Calculated properties

LC-ωPBE-D3(BJ)/SMD//B3LYP-D4 run on reaction Ga(OH)2(H2O)-OGa(OH)2(H2O) + CH3COOH (aq, Ga-O cleavage, Ga2O3 cluster model), 3 further explicit waters, etchant at 1 mol/L, a path on which the metal first binds the new group (remark: this method missed its lab check; the metal has fewer neighbors than in many solids, so may react far more easily than its film; the metal may hold too few waters; ωB97M-V's barriers on metals are below measured ones; forms with a further bridge, which can be much lower, were left out) finished: Gibbs free energy barrier at 25 °C (largest rise from the reactants or any preceding minimum) = 42.5 kJ/mol, base-10 logarithm of the per-bond Eyring rate in s⁻¹ at 25 °C and an etchant concentration of 1 mol L⁻¹ = 5.4
harmonic transition-state theory on r2SCAN+rVV10//rev-vdW-DF2 run on the reaction CHCHCHCHCHO* + O* → CCHCHCHCHO* + OH* on Ni(111) (remark: the same calculation in rev-vdW-DF2 missed its lab check on barriers) finished: base-10 logarithm of the per-site forward rate constant in s⁻¹ at 200 °C and unit coverages = 0.7, base-10 logarithm of the per-site forward rate constant in s⁻¹ at 300 °C and unit coverages = 2.9, base-10 logarithm of the per-site forward rate constant in s⁻¹ at 400 °C and unit coverages = 4.4, log10 kb (s⁻¹ per site, unit coverages) at 300 °C = 3.7
r2SCAN+rVV10 run on bare monoclinic HfO2(-111), C atom (bonded to 3 H and In, and to Hf of the surface) of intact adsorbed InMe3, coverage 0.76 per nm² finished: distance from C to its nearest bonded H neighbour = 1.09 angstrom, length of the longest carbon–hydrogen bond = 1.10 angstrom, d(C–In) = 2.31 angstrom, r(C_ads–Hf_surf) = 2.63 angstrom, height above the topmost non-hydrogen atom of the adsorbate-free surface = 1.7 angstrom
RPBE on rescaled r2SCAN geometries run on TiN (titanium(III) nitride) [Fm-3m], interstitial F (F_i), most stable site, F next to 4 Ti and 4 N, F taken from HF with release of H2 (remark: not checked against measurements) finished: dissolution energy neglecting zero-point vibrations = 5.46 eV, impurity solution energy after r2SCAN zero-point correction = 5.45 eV
DFT-PBEsol run on hydroxylated α-cristobalite SiO2(101) (single silanols, 4.9 OH/nm²), band of the O-C stretch of CH3 bonded to O (the 2nd highest in wavenumber of 3 such; one mode per cell) at the reacting site after the step O-H* + Hf(OMe)4 → O-Hf(OMe)3* + MeOH, 1.6 nm² cell (remark: the product may have lower forms) finished: average length of the bonds undergoing the stretching vibration = 1.413 angstrom
scalar-relativistic LDA run on an isolated pair of neutral Br and Xe atoms, lowest electronic state found, relative to the separate atoms (remark: not checked against measurements) finished: pair interaction energy at an interatomic distance of 0.3 Å = 10981.7 eV, pair interaction energy at an interatomic distance of 0.35 Å = 7492.7 eV, pair interaction energy at an interatomic distance of 0.4 Å = 5188.5 eV, pair interaction energy at an interatomic distance of 0.45 Å = 3669.6 eV, pair interaction energy at an interatomic distance of 0.5 Å = 2690.1 eV, pair interaction energy at an interatomic distance of 0.6 Å = 1554.5 eV
optB88-vdW//rev-vdW-DF2 run on SiN(CH3)2 adsorbed on Si-terminated Mo5Si3(110) (remark: the same calculation in rev-vdW-DF2 missed its lab check) finished: ΔE_form (ref. CH4(g), NH3(g), SiH4(g), H2(g)) = 0.50 eV
HSE06 on r2SCAN geometries run on amorphous phase of In-Ga-Zn-O with 5:1:3 cation stoichiometry, O atom (bonded to 3 In; 2.99 Å from the defect) at interstitial H (charge +1; as a hydroxyl; nearest metals In at 2.5 Å, In at 2.7 Å, Zn at 2.8 Å, In at 2.9 Å and In at 3.0 Å) (remark: such values missed their lab check; a learned potential made the glass; the sign means little, as η is near 1) finished: NQCC C_Q for ¹⁷O = -3.31 MHz
DFT-r2SCAN run on sulfur at the Σ7 (111) twist boundary in face-centered cubic copper, one solute atom per 1.16 nm² (remark: only its sign was checked against measurements) finished: free-surface minus interface segregation energy per solute atom (Rice-Wang, negative = embrittling), with the solute at its as-cleaved surface site = -1.00 eV, W_sep(segregated) − W_sep(clean), as-cleaved solute position = -0.14 J m⁻²
harmonic transition-state theory on rev-vdW-DF2 run on HCO* dissociation to CH* + O* at the (211) surface of iridium (remark: this method missed its lab check on barriers) finished: log₁₀ of the forward rate constant kf (s⁻¹) at 200 °C = 1.8, log₁₀ of the forward rate constant kf (s⁻¹) at 300 °C = 3.6, log₁₀ of the forward rate constant kf (s⁻¹) at 400 °C = 4.9, log10 kb (s⁻¹ per site, unit coverages) at 300 °C = 0.2
RPBE//rev-vdW-DF2 run on Ta2P [Pnnm] (remark: not checked against measurements) finished: ΔHf (from solid Ta and black phosphorus) = -0.73 eV per atom
RPBE + Boltzmann transport run on Li2AuIn [F-43m] (remark: the same calculation in r2SCAN missed its lab check; the phonons aren't converged) finished: EMFP at 295 K (ρλ product / phonon-limited resistivity) = 8.44 nm, current-weighted electron MFP at 295 K = 8.74 nm